Simulation summary

1. near-interface Si dangling bond (three N neighbours) with an extra Br, SiO₂ on Si₃N₄, 6.8 Å into the amorphous Si3N4 from interface 1: HSE06 (remark: one site in one model) net spin magnetic moment in charge state +1 1 Bohr magnetons, nearest-neighbor distance of the Br atom, to Si, charge state +1 2.301 Å, IAO-based partial atomic charge on Br at total charge +1 -0.01 e, maximum on-site spin moment from Hirshfeld partitioning, on N, charge state +1 0.49 Bohr magnetons
2. Cl/1H-MoS₂ (one Cl atom, free-standing monolayer, one top-side V_S), where it lands from below: RPBE-D3(0) on r²SCAN+rVV10 geometries net spin moment 1 Bohr magnetons
3. N-decorated V_O near the interface between amorphous HfO₂ and monolayer WS₂, 1.1 Å into the amorphous HfO2 from interface 1: HSE06+D3(BJ) (remark: one site in one model; the defect moves or rebonds away from this site) net spin magnetic moment in charge state +2 1 Bohr magnetons, nearest-neighbor distance of the N atom, to O, charge state +2 1.373 Å, IAO-based partial atomic charge on N at total charge +2 -0.35 e, maximum on-site spin moment from Hirshfeld partitioning, on N, charge state +2 0.61 Bohr magnetons
4. interstitial sodium near the interface between amorphous HfO₂ and the underlying amorphous InGaZn₄O₇, 1.0 Å into the amorphous InGaZn4O7 from interface 2, bonded to 6 O + 1 Zn at charge +1: HSE06 (remark: one site in one model; the defect moves or rebonds away from this site) net spin magnetic moment in charge state +1 0.00 Bohr magnetons, nearest-neighbor distance of the Na atom, to O, charge state +1 2.233 Å, IAO-based partial atomic charge on Na at total charge +1 0.73 e
5. H_i near the SiO₂/Al₀.₂₅Ga₀.₇₅N interfaces (polar faces of Al₀.₂₅Ga₀.₇₅N), 3.4 Å into the Al0.25Ga0.75N from interface 1, the metal face, (0001), of Al0.25Ga0.75N against SiO2, bonded to 1 N at charge +1, bonded to 2 Al + 1 Ga at charge -1: HSE06 (remark: one site in one model; the H stays a proton, with its electrons on the stack's own atoms) net spin magnetic moment in charge state 0 1 Bohr magnetons, nearest-neighbor distance of the H atom, to N, charge state 0 1.011 Å, IAO-based partial atomic charge on H at total charge 0 0.24 e, maximum on-site spin moment from Hirshfeld partitioning, on Ga, charge state 0 0.52 Bohr magnetons
6. missing arsenic atom near the interface of Al₀.₂₅Ga₀.₇₅As coherently grown on GaAs(001), 2.1 Å into the Al0.25Ga0.75As from interface 1, at a site bonded to 1 Al + 3 Ga: HSE06 (remark: one site in one model) net spin magnetic moment in charge state 0 1 Bohr magnetons, closest Al···Ga approach across the vacancy at charge state 0 3.02 Å, maximum on-site spin moment from Hirshfeld partitioning, on Ga, charge state 0 0.23 Bohr magnetons
7. near-interfacial Si DB (three back bonds to O) with added S in a stack of SiO₂ on {0001}-oriented 4H-SiC, 4.6 Å into the amorphous SiO2 from interface 1, the Si face, (0001), of 4H-SiC against SiO2: HSE06 (remark: one site in one model) net spin magnetic moment in charge state 0 1 Bohr magnetons, nearest-neighbor distance of the S atom, to Si, charge state 0 2.100 Å, IAO-based partial atomic charge on S at total charge 0 -0.20 e, maximum on-site spin moment from Hirshfeld partitioning, on S, charge state 0 0.81 Bohr magnetons
8. interstitial H near the Al₂O₃/GaAs(001) interface, the GaAs being As-terminated, 7.3 Å into the GaAs from interface 2, the lower As-terminated (001) face of GaAs against Al2O3, bonded to 1 As + 1 Ga at charge +1, bonded to 1 Ga at charge -1: HSE06 (remark: one site in one model) net spin magnetic moment in charge state +1 0.00 Bohr magnetons, nearest-neighbor distance of the H atom, to As, charge state +1 1.531 Å, IAO-based partial atomic charge on H at total charge +1 -0.04 e